Computed values

* gold, biaxially strained by +1.5% in the (111) plane, cell otherwise fixed: r²SCAN (remark: doubtful) strain energy per atom 6.819 meV/atom
* O1-nickel dioxide, ε_[1-100] = -1.6%, uniaxial: r2SCAN+rVV10 strain energy per atom 2.857 meV/atom, uniaxial stress (+ tensile, − compressive) -5.712 GPa
* PtCu3 (P4/nmm, #129), biaxially strained by +2.4% in the (001) plane, cell otherwise fixed: MEAM (force field) strain energy per atom 16.12 meV/atom, half-trace of the in-plane stress tensor (compression negative) 7.881 GPa
* BaSr3SeTe3 (Amm2), +2% biaxial strain in the (010) plane: PET-OMAD-S (machine-learned potential) strain energy per atom 7.567 meV/atom, half-trace of the in-plane stress tensor (compression negative) 1.614 GPa
* barium cuprate (Cmmm, #65), ε_[010] = +0.8%, uniaxial: r²SCAN strain energy per atom 0.691 meV/atom, uniaxial stress (+ tensile, − compressive) 1.805 GPa
* Li2CdSTe (P3m1), +4.5% biaxial strain in the (0001) plane: PBEsol strain energy per atom 17.92 meV/atom, half-trace of the in-plane stress tensor (compression negative) 2.782 GPa
* SrPdBr6 (R-3), +1% uniaxial strain along [1-100]: r²SCAN strain energy per atom 0.132 meV/atom, uniaxial stress (+ tensile, − compressive) 0.169 GPa
* LaSc3Co4Ge2Si2 (I4mm, #107), -2% (001) biaxial strain: SevenNet-0 (machine-learned potential) strain energy per atom 5.155 meV/atom, half-trace of the in-plane stress tensor (compression negative) -2.407 GPa
* zirconium monosulfide (P4/nmm, #129), +1.5% (110) biaxial strain: PET-MAD-S 1.6 (machine-learned potential) strain energy per atom 4.902 meV/atom, half-trace of the in-plane stress tensor (compression negative) 2.656 GPa
* Y4Rh3Pt (P4/mmm, #123), biaxially strained by +3% in the (110) plane, cell otherwise fixed: r²SCAN (remark: doubtful) strain energy per atom 26.92 meV/atom
* Cd2SSe (R-3m, #166), [1-100], [11-20] shear strain component = +3%: r²SCAN strain energy per atom 2.219 meV/atom, shear component of the stress tensor 1.068 GPa
* Lu3ScSb4 (Pm-3m), +3% uniaxial strain along [111], other dimensions held: rMS-RPBEl (remark: doubtful) strain energy per atom 7.527 meV/atom
* In2B2PAs3 (Cm), +1.5% biaxial strain in the (010) plane: GAM strain energy per atom 4.462 meV/atom, half-trace of the in-plane stress tensor (compression negative) 2.383 GPa
* Ti4O5 (I4/m), +2% biaxial strain in the (100) plane, other dimensions held: PET-OMat-S (machine-learned potential) strain energy per atom 11.50 meV/atom, half-trace of the in-plane stress tensor (compression negative) 8.661 GPa
* LaPtPb2Si (I4mm, #107), ε_[110] = -2.4%, uniaxial: PET-OMAD-S (machine-learned potential) strain energy per atom 2.642 meV/atom, uniaxial stress (+ tensile, − compressive) -1.559 GPa
* delafossite silver aluminate (R-3m, #166), -2.4% strain along the [1-100] axis, no transverse cell relaxation: SOGGA11 strain energy per atom 6.813 meV/atom, uniaxial stress (+ tensile, − compressive) -7.408 GPa
* Pb2In2S3Po2 (P-3m1), +2.4% biaxial strain in the (0001) plane, other dimensions held: r2SCAN+rVV10 strain energy per atom 9.555 meV/atom, half-trace of the in-plane stress tensor (compression negative) 2.193 GPa
* BiSbP2Te6 (Cm, #8), -4.5% (100) biaxial strain: r2SCAN+D3(BJ) strain energy per atom 30.46 meV/atom, half-trace of the in-plane stress tensor (compression negative) -3.635 GPa, electronic density of states near the Fermi level (within about 0.2 eV) 0.031 states/eV per atom
* PtAuAg2 (R-3m), -1.2% uniaxial strain along [0001]: EAM (force field) strain energy per atom 0.972 meV/atom, uniaxial stress (+ tensile, − compressive) -1.639 GPa
* AgCdGaTe2Se (Cc, #9), -1.5% (100) biaxial strain: PBEsol strain energy per atom 3.602 meV/atom, half-trace of the in-plane stress tensor (compression negative) -1.273 GPa
* CdHg4SeTe4 (Imm2), -1% biaxial strain in the (001) plane: Stillinger-Weber (force field) strain energy per atom 1.106 meV/atom, half-trace of the in-plane stress tensor (compression negative) -0.548 GPa
* Mg2Pd6B (Fm-3m), +3% uniaxial strain along [110], other dimensions held: SevenNet-l3i5 (machine-learned potential) strain energy per atom 7.071 meV/atom, uniaxial stress (+ tensile, − compressive) 4.835 GPa
* CaCu5-type LaNi5 (P6/mmm), +1.12% shear strain between [0001] and [11-20]: PET-OMat-S (machine-learned potential) strain energy per atom 0.366 meV/atom, shear component of the stress tensor 0.736 GPa
* Sc8Te3Se9 (C2, #5), biaxially strained by +4.5% in the (010) plane, cell otherwise fixed: MACE-MPA-0 (machine-learned potential) strain energy per atom 27.46 meV/atom, half-trace of the in-plane stress tensor (compression negative) 3.379 GPa